Computed values

According to DD-RSH-CAM, an interstitial hydrogen atom (Hᵢ) in CaCu₂S₂ (calcium copper sulfide) (space group P3̄m1) has a trap level E_t − E_v (1+/0) of 1.34 eV, a trap depth E_c − E_t (1+/0) of 1.61 eV, a trap level E_t − E_v (0/1-) of 1.50 eV and a trap depth E_c − E_t (0/1-) of 1.45 eV.
At the r2SCAN with HSE06 band edges level, a magnesium atom occupying a gallium lattice site (MgGa) in Zn₃InGaO₆ (zinc indium gallium oxide) (space group R3m) (remark: further charges may be stable) shows a trap level E_t − E_v (0/1-) of 0.51 eV and a trap depth E_c − E_t (0/1-) of 2.28 eV.
According to hybrid DFT (HSE06), Cr on Mg's site in MgZn7Se8 (space group F-43m) has a trap level E_t − E_v (1+/0) of 0.57 eV, a trap depth E_c − E_t (1+/0) of 1.92 eV, a trap level E_t − E_v (0/1-) of 2.30 eV and a trap depth E_c − E_t (0/1-) of 0.19 eV.
At the r2SCAN+rVV10 with HSE06 band edges level, a carbon atom occupying a phosphorus lattice site (CP) in AgP₁₅ (silver phosphide) (space group P1̄) (2i site at (0.12, 0.65, 0.64)) shows a trap level E_t − E_v (0/1-) of 0.60 eV and a trap depth E_c − E_t (0/1-) of 1.04 eV.
At the r2SCAN with HSE06 band edges level, a sulfur atom occupying a fluorine lattice site (SF) in AgSbF₆ (space group Ia3̄) (remark: further charges may be stable) shows a trap level E_t − E_v (0/1-) of 2.27 eV and a trap depth E_c − E_t (0/1-) of 1.47 eV.
According to hybrid DFT (HSE06), Cl on O's site in La2(SeO3)3 (space group Pnma) (site 4c at 0.16 0.25 0.07) has a trap level E_t − E_v (1+/0) of 1.90 eV, a trap depth E_c − E_t (1+/0) of 3.15 eV, a trap level E_t − E_v (0/1-) of 2.67 eV and a trap depth E_c − E_t (0/1-) of 2.38 eV.
At the r2SCAN+rVV10 with HSE06 band edges level, the tellurium vacancy (VTe) in Sb₂TeSe₂ (space group R3m) (remark: further charges may be stable) shows a trap level E_t − E_v (2+/0) of 0.37 eV and a trap depth E_c − E_t (2+/0) of 0.27 eV.
According to hybrid DFT (HSE06), the vacancy-vacancy pair (VBe–VO) in wurtzite BeO (remark: v_Be–v_O(-4) is lower with its parts further apart; v_Be–v_O(-4) may not be converged) has a trap level E_t − E_v (2-/4-) of 9.49 eV and a trap depth E_c − E_t (2-/4-) of 0.08 eV.